Computed values

| Formula | Theory | Remark | εs |
|---|---|---|---|
| melt-quenched amorphous As47Se53 | r²SCAN | a learned potential made the glass | 10.941 |
| melt-quenched amorphous Ta0.43Zr0.38Ti0.19O2.215 | r²SCAN | a learned potential made the glass | 23.807 |
| amorphous As40Se60 | r²SCAN | a learned potential made the glass | 10.766 |
| melt-quenched amorphous Ta0.57Hf0.23Nb0.2O2.385 | r²SCAN | a learned potential made the glass | 21.196 |
| melt-quenched amorphous Zn0.8Al0.2O1.1 | r²SCAN | a learned potential made the glass | 10.843 |
| melt-quenched amorphous Ti0.18Si0.09Te0.73O2 | r²SCAN | a learned potential made the glass | 22.618 |
| amorphous Zn77In23 oxide | r²SCAN | a learned potential made the glass | 12.792 |
| melt-quenched amorphous Zr0.78Ta0.22O2.11 | r²SCAN | a learned potential made the glass | 23.818 |
| melt-quenched amorphous Se95Si5 | r²SCAN | a learned potential made the glass | 7.565 |
| melt-quenched amorphous Si0.79Ti0.21O2 | r²SCAN | a learned potential made the glass | 5.056 |
| melt-quenched amorphous In0.55Zn0.31Al0.14O1.345 | r²SCAN | a learned potential made the glass | 14.299 |
| melt-quenched amorphous As23Ge38Te39 | r²SCAN | a learned potential made the glass | 24.747 |
| melt-quenched amorphous Ta0.51Te0.49O2.255 | r²SCAN | a learned potential made the glass | 21.480 |
| amorphous La64Ti36 oxide | r²SCAN | a learned potential made the glass | 22.375 |
| melt-quenched amorphous SiSrAlOxNy (Si:Sr:Al = 61:21:18, O:N = 50:50) | r²SCAN | a learned potential made the glass | 9.422 |
| melt-quenched amorphous Ge19S45Sb20Te16 | r²SCAN | a learned potential made the glass | 14.890 |
| melt-quenched amorphous Hf0.84Al0.16O1.92 | r²SCAN | a learned potential made the glass | 16.964 |
| amorphous Sn67Si20Mg13 oxide | r²SCAN | a learned potential made the glass | 11.237 |
| amorphous Si56Ge26P10B8 oxide | r²SCAN | a learned potential made the glass | 4.629 |
| melt-quenched amorphous In0.77Ga0.14Zr0.09O1.545 | r²SCAN | a learned potential made the glass | 16.331 |
| amorphous Si62Al38 oxynitride with 43% N | r²SCAN | a learned potential made the glass | 7.872 |
| melt-quenched amorphous SiMgOxNy (Si:Mg = 52:48, O:N = 59:41) | r²SCAN | a learned potential made the glass | 8.947 |
| melt-quenched amorphous As15Ge14Se66Te5 | r²SCAN | a learned potential made the glass | 8.912 |
| amorphous Si69H21C10 at 2.066 g/cm³ | r²SCAN | a learned potential made the glass | 13.434 |